DFT results

GGA-PBE predicts that Ga3AlAs4 (space group Amm2) (at 4 GPa) has a lowest optical phonon frequency at Γ (imaginary shown as negative) of 53.48 cm-1.
GFN1-xTB (tight binding) predicts that Al$_{4}$P$_{3}$As (space group Pm) (biaxially strained by +0.75% in the (100) plane) has a cell volume per atom of 21.7 Å³ per atom.
WC predicts that Cu$_{4}$In$_{3}$AlO$_{8}$ (space group P2/m) (under an applied pressure of 6 GPa) has a theoretical E$_{gap}$ of 0.64 eV.
GGA-PBEsol predicts that ZnSe (space group R3m) (biaxially strained by +0.5% in the (0001) plane) has a lattice constant a of 4.004 Å, a lattice parameter c of 58.49 Å, a calculated density of 5.311 g/cm³, an average nearest-neighbor distance of 2.444 Å, a shortest Se nearest-neighbour distance of 2.441 Å and a longest Se–X distance (X = first-shell neighbor) of 2.449 Å. Measurements on unstrained ZnSe (F-43m) find a density of 5.27 g/cm³ (Irtran 4).
HSE06@PBE predicts that ZnIn$_{2}$S$_{4}$ (space group Ama2) has a theoretical E$_{gap}$ of 2.36 eV. Experimentally, ZnIn2S4 (phase not stated) has an optical gap of 2.43 eV (powder, direct, hydrothermal microspheres, UV-Vis DRS Tauc plot).
GGA-PBE gives Fe$_{7}$Co (space group C2/m) a cell volume per atom of 11.5 Å³ per atom.
GGA-PBEsol gives CsInCl$_{4}$ (space group R$\bar{3}$m) a theoretical E$_{gap}$ of 1.30 eV.
EAM (force field) predicts that Pd5Ni3 (space group Cmm2) (remark: without LO-TO splitting) has a highest Γ-point phonon frequency of 243 cm-1.
GGA-PBEsol predicts that MoPd$_{2}$NiGe$_{2}$ (space group P$\bar{4}$m2) has an average DOS within approximately ±0.2 eV of the Fermi level of 1.012 states/eV per atom.
PET-OMat-S (machine-learned potential) predicts that InBN$_{2}$ (space group R3m) (under an applied pressure of 2 GPa) has a cell volume per atom of 10.6 Å³ per atom.
LAK gives Ca$_{2}$NF (space group P$\bar{3}$m1) an electron effective mass m* of 0.37 mₑ.
GGA-PBEsol gives Zr$_{7}$V (space group P$\bar{6}$m2) a cell volume per atom of 21.5 Å³ per atom.
GGA-PBEsol predicts that Cd4Se3Te (space group Cm) has a formation energy of -0.43 eV per atom.
GGA-PBEsol predicts that Ca3Hf3Sn2C2 (space group P-4m2) has a theoretical E$_{gap}$ of 0.00 eV.
r²SCAN0 predicts that Cs$_{2}$LiLaCl$_{6}$ (space group P4/mmm) ((001)-plane biaxial strain: -3%, cell clamped out of plane) has a theoretical direct gap E$_{g}$,dir of 5.975 eV.
HSE06@PBE gives SiCO$_{4}$ (space group P2) (biaxially strained by +1.5% in the (001) plane) a theoretical direct gap E$_{g}$,dir of 8.496 eV.
PET-OMAD-S (machine-learned potential) predicts that ZnGeO$_{3}$ ilmenite (under an applied pressure of 1.5 GPa) has a cell volume per atom of 9.8 Å³ per atom.
rev-vdW-DF2 predicts that Ge$_{2}$Ga$_{2}$Te$_{5}$ (space group P$\bar{3}$m1) has a formation energy of -0.14 eV per atom.
GGA-PBEsol gives TiO$_{2}$ (space group P3$_{1}$21) a lowest optical phonon frequency at Γ (imaginary shown as negative) of 14.13 cm-1, a mean high-frequency relative permittivity of 3.664, an orientationally averaged refractive index in the long-wavelength limit of 1.914 and a birefringence (n$_{e}$ − n$_{o}$) of 0.036. When TiO2 (anatase, I41/amd) is measured, the refractive index is 2.55 (in air). When TiO2 (rutile, P42/mnm) is measured, the electronic permittivity is 7.37 (weighted mean over directions) and the size of the birefringence is 0.287 (mean value).
r²SCAN predicts that WO3 (space group P4/nmm) (-0.8% biaxial strain in the (001) plane) has a total energy per atom referenced to zero strain of 2.748 meV/atom and a ⟨σ$_{∥}$⟩ (tension positive) of -3.682 GPa.
GGA-PBEsol predicts that Sr$_{2}$RhO$_{4}$ (space group I4/mmm) has a cell volume per atom of 13.4 Å³ per atom.
vdW-DF-cx predicts that In$_{3}$GaAs$_{2}$Sb$_{2}$ (space group R3m) (uniaxial strain ∥ [11$\bar{2}$0]: +1%, transverse dimensions constant) has a total energy per atom referenced to zero strain of 0.766 meV/atom and a uniaxial stress (+ tensile, − compressive) of 0.800 GPa.
r²SCAN+D3(BJ) gives ZnSn$_{5}$O$_{6}$ (space group Pm) (under an applied pressure of 2.5 GPa) an average DOS within approximately ±0.4 eV of the Fermi level of 0.072 states/eV per atom.
MACE-MPA-0 (machine-learned potential) gives In$_{2}$Ga$_{2}$SeTe$_{3}$ (space group Fmm2) (remark: without LO-TO splitting) a highest Γ-point phonon frequency of 229 cm-1.
GGA-PBE gives zinc-blende SiGe (biaxially strained by +2.4% in the (110) plane) a total energy per atom referenced to zero strain of 13.36 meV/atom and a ⟨σ$_{∥}$⟩ (tension positive) of 3.894 GPa.
GW (G0W0 from PBE) gives wurtzite MgO (space group P6$_{3}$mc) a theoretical direct gap E$_{g}$,dir of 5.610 eV. Experimentally, MgO (NaCl type, Fm-3m) has a band gap of 8.0 eV.
MACE-MPA-0 (machine-learned potential) predicts that Cu$_{2}$Mn$_{2}$AsSb (space group P4mm) (remark: not the ground state; without LO-TO splitting) has a highest Γ-point phonon frequency of 185 cm-1.
TPSS gives VHf2NbC4 (space group Pmmm) (-1% biaxial strain in the (001) plane) an average DOS within approximately ±0.2 eV of the Fermi level of 0.382 states/eV per atom.
PET-OMat-S (machine-learned potential) predicts that Tl$_{4}$GaAlSb$_{6}$ (space group Pm) has a bulk modulus B of 35 GPa.
PBE+D3(BJ) gives Hf$_{2}$TiS$_{6}$ (space group P$\bar{3}$m1) (biaxially strained by +0.8% in the (0001) plane) a cell volume per atom of 20.7 Å³ per atom.
GGA-PBE gives Pd$_{2}$LiAg$_{3}$H$_{4}$ (space group Amm2) (remark: doubtful: it includes the strain energy of another functional's geometry) a formation energy of -0.02 eV per atom.
PBE+D3 gives CdSnPAs (space group R3m) (-1.6% uniaxial strain along [0001]) an average DOS within approximately ±0.2 eV of the Fermi level of 0.230 states/eV per atom, an average band velocity magnitude at E$_{F}$ of 3.536 10⁵ m/s, a total energy per atom referenced to zero strain of 1.603 meV/atom and a uniaxial stress (+ tensile, − compressive) of -1.188 GPa.